Calculated properties

Compound & Space group & Case & Method & Remark & Result \\
\hline
D022 Al$_{3}$Nb & - & D022 structure & PBEsol & not checked against measurements & total Fermi surface area, summed over both spins 4.34 Å⁻²; average Fermi velocity 4.18 ×10⁵ m/s; DOS at E$_{F}$ 0.153 states/(eV atom) \\
interstitial O near the interfaces of the Si(001)/SiO$_{2}$/ZrO$_{2}$ stack & - & 3.2 Å into the amorphous ZrO2 from interface 3, the second interface of SiO2 with ZrO2, bonded to 3 Zr at charge -2, Fermi level at the VBM of Si, against O2 molecules & HISS & one site in one model; not converged with the cell's size; not checked against measurements & formation energy of the -2 charge state -2.46 eV \\
monoclinic (P21/c) HfO2 with Gd on 3.12% of the cation sites and F on 1.56% of the anion sites & - & stress-free, one quasi-random Hf31GdO63F cell & PBEsol & - & tr(ε^S)/3 (static, relative) 18.1; lowest eigenvalue of the clamped static dielectric tensor 14.9; intermediate principal clamped static permittivity ε^S 18.8; largest principal static dielectric constant at fixed strain 20.6 \\
a-Si$_{3}$N$_{4}$ with an areal density of 4.3 per nm² for NH$_{2}$ and 4.3 per nm² for NH & - & reaction N-H* + MoCl5 → N-MoCl4* + HCl at a full inhibitor layer of methanesulfonic acid (bound by MeSO3H + NH2* → CH3SO3* + NH3; 3.4 per nm²), less one molecule per cell,, 1.16 nm² cell, gas at 10 Pa & transition-state theory on optB88-vdW//r2SCAN+rVV10 & not checked against measurements; its edge-sharing tetrahedra may be unusually reactive; one patch of a glass that a learned potential made; the slab has a lower form; with estimated vibrations & log10 of the net rate per site in s⁻¹ at 250 °C, for this reaction in the absence of competing ones -0.3; log10 of the net rate per site in s⁻¹ at 400 °C, for this reaction in the absence of competing ones 0.1; log10 of the net rate per site in s⁻¹ at 550 °C, for this reaction in the absence of competing ones 0.3 \\
Nb & Im-3m & Hf on Nb's site at the coherent twin boundary on (112), after sliding sideways from the ideal structure & r2SCAN & not checked against measurements & E$_{seg}$ at the site nearest the fault plane, negative for binding -0.121 eV \\
low-density amorphous InGaZnO$_{4}$ (5.24 g/cm³) & - & O atom (bonded to 1 In and 2 Ga at 1.86 to 2.17 Å), defect-free, quenched sample 6 & LAK on r2SCAN geometries & such values missed their lab check; a learned potential made the glass & C_Q (e²qQ/h) of ¹⁷O 4.40 MHz \\
H loss from SiH$_{3}$OC(CH$_{3}$)(CHC(CH$_{3}$)(O))* to give SiH$_{2}$OC(CH$_{3}$)(CHC(CH$_{3}$)(O))* + H* on RhSi(011) (MnP-type, Si-terminated, axis convention b < a < c) & - & - & optB88-vdW//rev-vdW-DF2 & the same calculation in rev-vdW-DF2 missed its lab check; a lower, chelated state may have been missed; the saddle is mainly another motion than the bond's breaking & transition-state energy relative to the adsorbed reactant 0.05 eV \\
OH-terminated MgO(111) (initial bridging hydroxyl density 13.1 nm⁻²) with HF adsorbed at a coverage of 2.2 nm⁻² & - & 0.92 nm² cell & r2SCAN+rVV10 & a rebuilt layer, which a real surface needn't reach; from a provisional projection & arithmetic mean of the F-Mg ICOHP over added F atoms bonded to 3 Mg -1.18 eV; ICOBI-derived mean bond order of F–Mg bonds formed by added F having 3 Mg in the first coordination shell 0.09 \\
amorphous In-Ga-Zn oxide (In:Ga:Zn = 1:2:1) & - & Zn atom (neighbours O at 1.94, 2.01, 2.05 and 2.19 Å; H at 1.78 Å; nearest metal Ga at 2.90 Å; 1.78 Å from the defect) at interstitial H (charge 0; as H on metal; nearest metals Zn at 1.8 Å, Ga at 2.2 Å, In at 3.2 Å, In at 3.3 Å and Ga at 3.3 Å) & LAK on r2SCAN geometries & a learned potential made the glass; the structure isn't a minimum in HSE06; the isotropic part lacks core polarization; this form is never the stable one in HSE06 & A$_{iso}$(⁶⁷Zn) -52.9 MHz; smallest-magnitude principal value of the ⁶⁷Zn hyperfine tensor -38.2 MHz; ⁶⁷Zn HFC tensor principal value of intermediate magnitude -54.1 MHz; principal ⁶⁷Zn HFCC (largest in magnitude) -66.5 MHz \\
gas-phase reaction MgCp(CF3) → MgCp + CF3 & - & - & PBE0-D3(BJ) & - & Mg-L bond length in the reactant (L = leaving ligand, bound through C) 2.139 Å; total Wiberg-Mayer bond index to the leaving ligand 0.48; relaxed force constant of the cleaved bond, before cleavage 150 N/m; Σq_Bader over the atoms of the leaving ligand, reactant state -0.82 e; electronic dissociation energy with fragments kept at their geometries in the reactant 314 kJ/mol \\
CoSi$_{2}$ & Fm$\bar{3}$m & free-standing 0.85 nm diameter [100] nanowire, 24 atoms per repeat, as Co8Si16 & r2SCAN & magnetic here, unlike the bulk, perhaps spuriously; functionals differ widely on its moments; a lower magnetic state may have been missed & DOS at E$_{F}$ 0.250 states/(eV atom) \\
homogeneous gas reaction in which AlCl₃ and SiH(CH₃)₃ swap ligands to yield AlHCl₂ and SiCl(CH₃)₃ & - & - & r2SCAN-D4//ωB97X-D3(BJ) & not checked against measurements; the saddle lies below the separated products & H(TS) − H(separated reactants) at 298 K on the singlet (S = 0) surface 32.1 kJ/mol \\
a-InGaZnO (In:Ga:Zn = 1:1:2) & - & Ga atom (bonded to 4 O at 1.80 to 1.89 Å), defect-free, quenched sample 2 & r2SCAN with semicore states & such values missed their lab check; a learned potential made the glass & gallium-71 quadrupolar coupling C_Q -14.8 MHz \\
amorphous TiO$_{2}$ film surface with an areal OH density of 4.1/nm² & - & reaction OH* + BuSH → SBu* + H2O (BuSH = butanethiol), 1.46 nm² cell, gas at 10 Pa & transition-state theory on optB88-vdW//r2SCAN+rVV10 & r2SCAN+rVV10 missed its lab check on sticking probabilities; one patch of a glass that a learned potential made & log10 of the net rate per site in s⁻¹ at 150 °C, for this reaction in the absence of competing ones 2.6; log10 of the net rate per site in s⁻¹ at 250 °C, for this reaction in the absence of competing ones 2.8; log10 of the net rate per site in s⁻¹ at 350 °C, for this reaction in the absence of competing ones 2.7; log10 of the net rate per site in s⁻¹ at 450 °C, for this reaction in the absence of competing ones 2.5 \\
HfO$_{2}$(001) (monoclinic, clean surface) & - & ordered monolayer of the alcohol C12H26O (R-OH → RO* + H*, R = dodecyl, H* on a surface anion), 2.53 molecules per nm², 2 per cell & r2SCAN+rVV10 on rev-vdW-DF2 geometries & not checked against measurements; includes a rearrangement of the surface & grafting energy per molecule from the vapour onto the ungrafted surface (favourable when negative) -3.28 eV \\
amorphous In$_{2}$O$_{3}$ & - & H atom (neighbours In at 1.84 Å (which has 5 O), In at 2.20 Å (3 O); nearest O at 2.62 and 2.73 Å) at an O vacancy holding two H (charge 0; as two H on metals; the missing O was bonded to 4 In; nearest metals In at 2.0 Å, In at 2.1 Å, In at 2.9 Å, In at 3.2 Å and In at 3.6 Å) & LAK on r2SCAN geometries & such values missed their lab check, which had only other elements; a learned potential made the glass; the structure isn't a minimum in HSE06 & nuclear quadrupole coupling constant C_Q of ²H 0.047 MHz; electric field gradient asymmetry parameter 0.27 \\
gas-phase dissociative electron attachment e⁻ + SiF3(acac) → SiF3 + acac⁻ & - & acac: acetylacetonato & PBE0-D3(BJ)//ωB97X-D3(BJ) & not checked against measurements & thermodynamic threshold (T = 0 K) 1.92 eV \\
substitutional O at the N site in an amorphous ZrO$_{2}$ stack between TiN(001) electrodes & - & in the electrode's outer plane at interface 1, at a site bonded to 5 Ti, 8.6×10¹³ per cm² & LAK & one site in one model & Bader effective charge of the O atom (negative = electrons gained) -1.44 e \\
clean Ru(0001) & - & reaction Ru(EtCp)2 → C14H17Ru* + H* (by C-H scission; Ru(EtCp)2 = bis(ethylcyclopentadienyl)ruthenium) at a full inhibitor layer of pivalic acid (bound by tBuCOOH → C5H9O2* + ½ H2; 3.8 per nm²), 1.57 nm² cell & optB88-vdW//r2SCAN+rVV10 & not checked against measurements; the inhibitors move aside, over an unknown barrier & reaction energy with the products still adsorbed, referenced to the separated reactants 0.11 eV \\
gas-phase reaction TaEt → Ta + Et & - & - & PBE0-D3(BJ) & - & Ta-L bond length in the reactant (L = leaving ligand, bound through C) 2.042 Å; total Wiberg-Mayer bond index to the leaving ligand 1.11; relaxed force constant of the cleaved bond, before cleavage 195 N/m; Σq_Bader over the atoms of the leaving ligand, reactant state -0.43 e; electronic dissociation energy with fragments kept at their geometries in the reactant 273 kJ/mol \\
the reaction SiBr2I2* → SiBrI2* + Br* on Si-terminated tetragonal WSi2(112) & - & - & harmonic transition-state theory on RPBE//rev-vdW-DF2 & - & log10 k$_{b}$ (s⁻¹ per site, unit coverages) at 300 °C 2.5; log10 of the fraction of gas-phase collisions with the surface that lead to reaction at 300 °C -5.7 \\
GaP & F-43m & Sn on P's site at the coherent twin boundary on (111), a rotation twin, charge -1 & PBEsol on rescaled r2SCAN geometries (VASP) & not checked against measurements; uncertain by about 0.005 eV from the potential step across the fault & dopant segregation energy at the site closest to the fault plane, taken from the side of the polar fault with the lower dopant energy, negative values meaning segregation is favored -0.025 eV \\
Rh & Fm-3m & in uniaxial strain normal to (100), lateral lattice held & r2SCAN & run without spin, though a magnetic state lies lower at the highest stress; past the first instability in r2SCAN & volumetric strain at a tensile strain of 30% 30.0 % \\
the gas-phase dissociative ionization e⁻ + MoO2(OH) → MoO(OH) + O⁺ + 2 e⁻ & - & - & CCSD(T)//ωB97X-D3(BJ) & not checked against measurements; a large triples correction & thermodynamic threshold (T = 0 K) 19.89 eV \\
gas-phase reaction Zn(OiPr)2 + HF → ZnF(OiPr) + iPrOH & - & - & transition-state theory on r2SCAN-D4//PBE0-D3(BJ) & not checked against measurements; the saddle lies below the separated products; the reactants first form a complex; the barrier from the reactants' complex may be much higher; at the collision or kT/h limit & log10 of the rate per molecule in s⁻¹ at a co-reactant partial pressure of 100 Pa and 300 °C 6.9; log10 of the rate per molecule in s⁻¹ at a co-reactant partial pressure of 100 Pa and 400 °C 6.9 \\
clean Cu(111) & - & reaction C4H10O3P* + H2 → BuPO3H2 + H* at a full inhibitor layer of butylphosphonic acid (bound by BuPO3H2 → PC4H10O3* + ½ H2; 5.4 per nm²), 1.48 nm² cell & r2SCAN+rVV10 & this method missed its lab check on layers' densities and losses; the saddle may be that of another motion; the top comes before the co-reactant splits & E$_{TS}$ relative to the separated reactants 0.90 eV \\
tetragonal P42/nmc ZrO$_{2}$ with Ga substituting 6.25% of the cation sites and charge-compensating vacancies on 1.56% of the O sites & - & stress-free, one quasi-random Zr30Ga2O63 cell & LDA & the same calculation in r2SCAN+rVV10 missed its lab check & tr(ε^S)/3 (static, relative) 36.0; lowest eigenvalue of the clamped static dielectric tensor 21.6; intermediate principal clamped static permittivity ε^S 41.2; largest principal static dielectric constant at fixed strain 45.1 \\
[MoO$_{2}$(H$_{2}$PO$_{4}$)$_{2}$(H$_{2}$O)$_{2}$](aq) & - & distorted octahedral, singlet, ligand bound by 2 phosphoryl O, protonated at phosphoryl O ×4; ligand, in any protonation state: phosphate & B3LYP-D4/C-PCM with no outer waters & - & O–H bond length for the most positively charged H 0.974 Å; vibrational ZPE 356.7 kJ/mol; coordination number of the Mo center 6 \\
Cd-substituted GaAs (F-43m, 1.56% Cd occupancy on the Ga site, 3.4×10²⁰ cm⁻³) & - & periodic array of neutral dopants, at the undoped r2SCAN lattice, no spin-orbit coupling & r2SCAN & not checked against measurements & Fermi velocity relative to that of the undoped band, corrected for supercell zone folding 0.95; unfolded spectral weight at the Fermi wave vector k$_{F}$ 87 %; Cd-derived fraction of the band at the Fermi level E$_{F}$ 2.8 %; percentage contribution of the replaced atom to the undoped band at the Fermi level 0.4 % \\
clean Mo(110) & - & ordered monolayer of the phosphonic acid C12H11O3P (R-PO(OH)2 → RPO3H* + ½ H2, R = biphenyl-4-yl), 3.58 molecules per nm², 1 per cell & rev-vdW-DF2 & this kind of calculation missed its lab check; such changes were mostly too negative & coating-induced work function change -1.86 eV \\
Mo self-diffusion along the coincidence interface of Mo(110) with N-terminated wurtzite AlN(000-1) & - & matched at 6:5 surface cells, rotated by 19.5°, AlN strained by 1.4% and -0.6% & RPBE & the same calculation in r2SCAN missed its lab check; an idealized interface & [$\bar{1}$11] diffusion activation energy, migration plus any defect formation 1.69 eV; [1$\bar{1}$2] diffusion activation energy, migration plus any defect formation 1.69 eV; minimum activation energy over directions, referenced to bulk diffusion -2.26 eV \\
alpha-GaN & - & Li substituting for Ga (Li$_{\mathrm{Ga}}$), net spin 3 μB at charge +1 and 2 μB at charge 0 & DD-r2SCAN & the same atoms are lower as another defect; the spin is unsure; such values missed their lab check & effective harmonic phonon energy of the q = +1 potential energy curve in the +1/0 configuration coordinate diagram 34 meV; energy released on relaxing charge state 0 from the equilibrium geometry of charge state +1 to its own 0.63 eV; Huang–Rhys factor in charge state 0, starting from the geometry of charge state +1 14; effective harmonic phonon energy of the q = 0 potential energy curve in the +1/0 configuration coordinate diagram 40 meV \\